Computed values

According to PBE, ZrW2 (#227) has a DOS near E_F (about ±0.4 eV) of 0.496 states/eV per atom. At the PBE level, a neutral missing molybdenum atom (site 1 of 2) in Mo3CrN4 (#187) (32-atom cell) shows a DOS near E_F (about ±0.4 eV) of 0.518 states/eV per atom. At the revPBE level, VCr2Ta3C6 (#143) shows a DOS near E_F (about ±0.4 eV) of 0.481 states/eV per atom and a ΔE_mix vs. P-6 VTaC2 and P-6 CrTaC2 of -15.82 meV/atom. According to r2SCAN, a neutral missing silicon atom (site 4 of 5) in ordered WGe0.25Si1.75 (#38) (36-atom cell) has a DOS near E_F (about ±0.4 eV) of 0.287 states/eV per atom. According to PBE, a boron substitutional on carbon (next to 6 Ti) in WTi3C4 (#166) (25% B) has a DOS near E_F (about ±0.4 eV) of 0.374 states/eV per atom. At the RPBE level, a cadmium substitutional on zinc in TaZnB4 (#47) (1 in 4) shows a DOS near E_F (about ±0.4 eV) of 0.185 states/eV per atom. At the LAK level, Ru2CoCuAl2 (#10) shows a DOS near E_F (about ±0.4 eV) of 0.605 states/eV per atom, a spin polarization around the Fermi energy of -26.32 % and a maximum local spin moment of 1.861 Bohr magnetons. According to GFN1-xTB (tight binding), a neutral missing germanium atom in ordered Si0.5Ge0.5 (#15) (32-atom cell) has a DOS near E_F (about ±0.4 eV) of 0.295 states/eV per atom. At the PBEsol level, Co3NiSi8 (Pm-3m) shows a DOS near E_F (about ±0.4 eV) of 0.253 states/eV per atom. According to r2SCAN, an antimony substitutional on tantalum in hexagonal Ta2N (#162) (16.7% Sb) has a DOS near E_F (about ±0.4 eV) of 0.320 states/eV per atom. At the SCAN level, an yttrium substitutional on zirconium in a sheet of ZrSeTe (25% Y) (remark: doubtful) shows a DOS near E_F (about ±0.4 eV) of 0.207 states/eV per atom. At the PBEsol level, a neutral copper antisite on the nickel site in NiCu (#129) (32-atom cell) (remark: doubtful) shows a DOS near E_F (about ±0.4 eV) of 0.917 states/eV per atom, a spin polarization around the Fermi energy of -34.12 % and a net magnetic moment of the simulation cell (spin only) of 4.988 Bohr magnetons. At the LDA level, a zirconium substitutional on hafnium in C15 HfZn2 (1 in 8) shows a DOS near E_F (about ±0.4 eV) of 0.926 states/eV per atom. According to PBE, a neutral hydrogen interstitial defect in Si2CGe (#156) (32-atom cell) has a DOS near E_F (about ±0.4 eV) of 0.147 states/eV per atom. At the PBE level, a fluorine substitutional on carbon in ordered Hf0.5Zr0.5C (#166) (25% F) shows a DOS near E_F (about ±0.4 eV) of 0.384 states/eV per atom. At the PBE level, P substituting for N (next to 3 Mo and 3 Ta) in TaWMoN3 (P3m1) (1 in 12) shows a DOS near E_F (about ±0.4 eV) of 0.433 states/eV per atom.